non-crystalline In-Zn oxide of metal composition In:Zn = 5:1, In atom (neighbours O at 2.07, 2.15, 2.19, 2.29 and 2.42 Å; H at 1.91 Å; nearest metal In at 3.22 Å; 1.91 Å from the defect) at an O vacancy holding one H (charge -1; as H on metal; the missing O was bonded to 3 In; nearest metals In at 1.8 Å, In at 2.1 Å, In at 2.4 Å, In at 3.4 Å and In at 3.6 Å); r²SCAN (remark: such values missed their lab check, which had only other elements; a learned potential made the glass; it may ionize in a larger cell; metals trap two of the electrons, and in HSE06 such forms are almost never as stable as charge +1); ¹¹⁵In quadrupole coupling C_Q (eQV_zz/h) 235 MHz; quadrupole asymmetry parameter η 0.76
non-crystalline In-Ga oxide of metal composition In:Ga = 2:1, In atom (bonded to 5 O; to 6 O without the defect; 2.24 Å from the defect) at an O vacancy (charge 0; the missing O was bonded to 3 In; nearest metals In at 1.7 Å, In at 2.0 Å, In at 2.2 Å, In at 3.2 Å and In at 3.3 Å); r²SCAN (remark: such values missed their lab check, which had only other elements; a learned potential made the glass; the sign means little, as η is near 1); ¹¹⁵In quadrupole coupling C_Q (eQV_zz/h) -226 MHz; quadrupole asymmetry parameter η 0.90
amorphous phase of In-Ga-Zn-O with 3:2:1 cation stoichiometry, In atom (bonded to 6 O at 2.11 to 2.56 Å), melt-quench model no. 3, without defects; HSE06 on r²SCAN geometries (remark: such values missed their lab check, which had only other elements; a learned potential made the glass); ¹¹⁵In quadrupole coupling C_Q (eQV_zz/h) 101 MHz
non-crystalline In-Ga oxide of metal composition In:Ga = 3:1, In atom (bonded to 6 O at 2.08 to 2.29 Å), melt-quench model no. 5, without defects; r²SCAN (remark: such values missed their lab check, which had only other elements; a learned potential made the glass); ¹¹⁵In quadrupole coupling C_Q (eQV_zz/h) 296 MHz; quadrupole asymmetry parameter η 0.89
amorphous In-Ga-Zn oxide (In:Ga:Zn = 10:1:1), In atom (bonded to 5 O at 2.03 to 2.27 Å), defect-free, quenched sample 7; r²SCAN (remark: such values missed their lab check, which had only other elements; a learned potential made the glass); ¹¹⁵In quadrupole coupling C_Q (eQV_zz/h) 123 MHz; quadrupole asymmetry parameter η 0.56
non-crystalline In-Zn oxide of metal composition In:Zn = 2:1, In atom (bonded to 6 O; 3.83 Å from the defect) at interstitial H (charge -1; as a hydroxyl; nearest metals In at 2.4 Å, In at 2.5 Å, Zn at 2.6 Å, In at 2.7 Å and In at 2.8 Å); HSE06 on r²SCAN geometries (remark: such values missed their lab check, which had only other elements; a learned potential made the glass; it may ionize in a larger cell; metals trap two of the electrons, and in HSE06 such forms are almost never as stable as charge +1; includes a lasting rearrangement of the glass; the sign means little, as η is near 1); ¹¹⁵In quadrupole coupling C_Q (eQV_zz/h) -97 MHz
amorphous In2O3, In atom (bonded to 5 O; to 6 O without the defect; 2.88 Å from the defect) at interstitial H (charge -1; as H on metal; nearest metals In at 1.9 Å, In at 2.1 Å, In at 2.9 Å, In at 3.3 Å and In at 3.4 Å); r²SCAN (remark: such values missed their lab check, which had only other elements; a learned potential made the glass; usually not the lowest form at this charge); ¹¹⁵In quadrupole coupling C_Q (eQV_zz/h) -181 MHz; quadrupole asymmetry parameter η 0.45
amorphous In-Ga oxide (In:Ga = 1:2), In atom (bonded to 6 O at 2.08 to 2.25 Å), defect-free, quenched sample 7; HSE06 on r²SCAN geometries (remark: such values missed their lab check, which had only other elements; a learned potential made the glass; the sign means little, as η is near 1); ¹¹⁵In quadrupole coupling C_Q (eQV_zz/h) -244 MHz